compound	space group	case	theory	remark	specific surface energy [J m⁻²]
CoPt3Cu2	Pmm2	(110) surface, 8.7 Å film	hybrid DFT (HSE06)	doubtful: it includes the strain energy of another functional's geometry	1.4
(100) YAu2Ga2 surface	I4/mmm, tetragonal	4.0 Å thick film	PET-MAD-S 1.6 (machine-learned potential)	-	1.2
PtNi2Cu3	Cm	(010) surface, 3.9 Å film	vdW-DF-C09	doubtful: it includes the strain energy of another functional's geometry	2.8
(110) Ba2SrMg surface	P4/mmm, tetragonal	12.2 Å thick film	MS0	doubtful: it includes the strain energy of another functional's geometry	0.4
(11-20) Mo2AlC surface	R3m, rhombohedral	6.0 Å thick film	r²SCAN+SOC	-	2.6
(11-20) TaNbInC surface	P-6m2, hexagonal	7.9 Å thick film	DFT (PBEsol)	-	2.6
(001) Mn6Co5Ni surface	Immm, orthorhombic	12.0 Å thick film	DFT (r2SCAN)	-	2.4
(101) V5GaGe2 surface	I4/mcm, tetragonal	4.3 Å thick film	DFT (PBEsol)	-	2.1
(11-20) BiGaO3 surface	R-3, rhombohedral	10.3 Å thick film	optPBE-vdW	doubtful: it includes the strain energy of another functional's geometry	0.7
Co2PtNi2Al5	P4/mmm	(110) surface, 6.0 Å film	hybrid DFT (HSE06)	doubtful: it includes the strain energy of another functional's geometry	2.0
NiCuZnAl	P4mm	(110) surface, 8.2 Å film	DFT-LDA	doubtful: it includes the strain energy of another functional's geometry	1.7
Ni4Cu3Al	I4/mmm	(100) surface, 5.4 Å film	N12	doubtful: it includes the strain energy of another functional's geometry	2.1
Sr4PbS5	I4/m	(110) surface, 20.0 Å film	DFT (r2SCAN)	-	0.7
(11-20) BaCaAs2 surface	P-6m2, hexagonal	11.8 Å thick film	HISS+SOC	doubtful: it includes the strain energy of another functional's geometry	0.8
(110) Ag3Al7 surface	C2/m, monoclinic	8.7 Å thick film	PET-OMAD-S (machine-learned potential)	-	1.0
(101) InGa2Sn surface	P4/nmm, tetragonal	12.3 Å thick film	hybrid DFT (HSE06)	doubtful: it includes the strain energy of another functional's geometry	0.3
Sc4RhCu2Ga	R-3m	(10-10) surface, 4.0 Å film	hybrid DFT (HSE06)	doubtful: it includes the strain energy of another functional's geometry	1.6
Pt5P2	C2/c	(001) surface, 7.3 Å film	r²SCAN+SOC	doubtful: it includes the strain energy of another functional's geometry	1.4
(110) BaRu2O8 surface	C2/m, monoclinic	14.1 Å thick film	DFT (PBEsol)	-	0.0
(010) CsHg2InSe4 surface	I222, orthorhombic	12.6 Å thick film	r²SCAN+D3(BJ)-ATM+SOC	doubtful: it includes the strain energy of another functional's geometry	0.2
(010) Ga4N3As surface	Cm, monoclinic	8.4 Å thick film	r²SCAN+SOC	doubtful: it includes the strain energy of another functional's geometry	0.6
ReCr2O6	P42/mnm	(101) surface, 8.0 Å film	DFT (PBEsol)	-	1.5
(001) Ca2LaSbO6 surface	P2_1/c, monoclinic	16.5 Å thick film	PBEsol+D3	doubtful: it includes the strain energy of another functional's geometry	1.6
(010) La2In surface	Pnma, orthorhombic	8.3 Å thick film	r²SCAN+SOC	doubtful: it includes the strain energy of another functional's geometry	0.8
(100) Cs2CaClI3 surface	Immm, orthorhombic	10.7 Å thick film	DFT (r2SCAN)	-	0.2
(001) TlAt surface	Fm-3m, cubic	10.5 Å thick film	DFT-LDA	doubtful: it includes the strain energy of another functional's geometry	0.1
(110) Mg4Sc3Ag surface	P4/mmm, tetragonal	9.8 Å thick film	DFT (r2SCAN)	-	1.1
(101) Ti2V2Ir surface	I4/mmm, tetragonal	11.9 Å thick film	optPBE-vdW	doubtful: it includes the strain energy of another functional's geometry	2.5
(11-20) NaO surface	P6_3/mmc, hexagonal	7.4 Å thick film	DFT (PBEsol)	-	0.7
(11-20) La2FePdO6 surface	R-3, rhombohedral	11.3 Å thick film	r²SCAN+rVV10	not the ground state; doubtful: it includes the strain energy of another functional's geometry	1.1
(100) BaAgCuSb2 surface	P4/nmm, tetragonal	4.7 Å thick film	hybrid DFT (HSE06)	doubtful: it includes the strain energy of another functional's geometry	0.6
(11-20) NbInS2 surface	P-6m2, hexagonal	9.8 Å thick film	hybrid DFT (HSE06)	doubtful: it includes the strain energy of another functional's geometry	1.1